Crystal  Symmetry  System  Method  Remark  Result  measured
CaMnCl4  P2/m, no. 10  two-dimensional (2D) nanosheet, 1 layer  r2SCAN  -  highest spin magnetic moment among all atomic sites 4.580 μ_B  -
Mg4La2PtLi  Pm, no. 6  -  PBEsol  -  mean atomic volume 23.8 Å³/atom  -
Zr2Pt3PdSi4  P-4m2, no. 115  -  MS1  -  density of states within about 0.4 eV of the Fermi energy 0.367 states/eV per atom  -
Mn5Ni  P-62m, no. 189  -  PBEsol  -  bulk modulus 303 GPa  -
(11-20) Fe5Si surface  P-3m1, no. 164  5.9 Å film  HSE12s  doubtful: it includes the strain energy of another functional's geometry  surface energy γ 1.69 J/m^2  -
HfFeGe  P4/nmm  (001) surface, 6.2 Å film  r²SCAN+rVV10  -  surface energy γ 1.35 J/m^2  -
YbCuAs2  P4/nmm  (100) surface, 9.7 Å film  HSEsol  doubtful: it includes the strain energy of another functional's geometry  surface energy γ 1.15 J/m^2  -
Mg2Si2PAs3  C2, no. 5  Ge dopant on a P site (GeP), 1 in 4  r2SCAN  -  total spin moment m_s of the cell 1 μ_B; highest spin magnetic moment among all atomic sites 0.247 μ_B  -
chalcopyrite-type ZnSnP2  -  Ta dopant on a Zn site (TaZn), 1 in 8  HSE06  -  calculated largest eigenvalue gap in the neighborhood of the Fermi level 0.441 eV; calculated HOMO-LUMO gap 0.000 eV  undoped ZnSnP2 (chalcopyrite, I-42d): band gap = 1.6 eV (direct, approximate value)
Ag2PdSnF8  P-1, no. 2  -  PBEsol  doubtful  orientationally averaged effective hole mass (harmonic average) 3.259 m₀  -
Ti3S  Cmcm, no. 63  -  r2SCAN  -  a-axis length 3.342 Å; unit cell dimension b 9.343 Å; c-axis length 7.687 Å; ρ 4.861 g cm⁻³; mean nearest-neighbor separation 2.491 Å; smallest interatomic separation 2.462 Å  -
(11-20) MgPt2Ga surface  P6_3/mmc, no. 194  10.6 Å film  HSE06  doubtful  density of states within about 0.2 eV of the Fermi energy 0.329 states/eV per atom  -
Pd3Ni7  P-6m2, no. 187  Fe dopant on a Ni site (FeNi) (site 2 of 4), 14.3% Fe  HSE06  -  density of states within about 0.4 eV of the Fermi energy 0.483 states/eV per atom; spin polarisation near the Fermi level -50.43 %; total spin moment m_s of the cell 9.633 μ_B; highest spin magnetic moment among all atomic sites 3.392 μ_B  -
Cs2NbCl4I2  I4/mmm, no. 139  -  PBEsol  -  softest optical mode frequency at q = 0 (negative if unstable) 19.78 cm-1  -
Cs2SnZn2Te4  C2/m  -  PET-MAD-S 1.6 (machine-learned potential)  -  mean atomic volume 36.2 Å³/atom  -
(10-10) MgLa3Zn4 surface  R-3m, no. 166  7.3 Å film  PBEsol  -  surface energy γ 1.04 J/m^2  -
La2Cu2O5  Pbam  -  LDA  -  density of states within about 0.4 eV of the Fermi energy 0.248 states/eV per atom  -
KCr4O8  I4/m  neutral N interstitial, 26-atom cell  PBEsol  -  density of states within about 0.4 eV of the Fermi energy 0.347 states/eV per atom; spin polarisation near the Fermi level 98.67 %; total spin moment m_s of the cell 17 μ_B; highest spin magnetic moment among all atomic sites 1.945 μ_B  -
(001) SrReF6 surface  Fm-3m, no. 225  13.0 Å film  HSE06  -  conduction band minimum below the vacuum level 3.12 eV  -
(100) BaZnAl3 surface  I-4m2, no. 119  13.4 Å film  HSE06  doubtful: the k-mesh, or the interpolation on it, may be too coarse  density of states within about 0.2 eV of the Fermi energy 0.380 states/eV per atom  -
Hf2Co3Ge  P63/mmc  -  PBEsol  -  bulk modulus 203 GPa  -
(010) La5NiTe2 surface  Pbam, no. 55  6.3 Å film  r2SCAN  -  density of states within about 0.2 eV of the Fermi energy 1.204 states/eV per atom  -
CaTi2O4-type MgAl2O4  -  -  GW (G0W0 from r²SCAN)  -  calculated largest eigenvalue gap in the neighborhood of the Fermi level 8.243 eV; calculated HOMO-LUMO gap 8.243 eV  -
La2Pd5PtSi  Cm, no. 8  -  r2SCAN  -  density of states within about 0.4 eV of the Fermi energy 0.390 states/eV per atom  -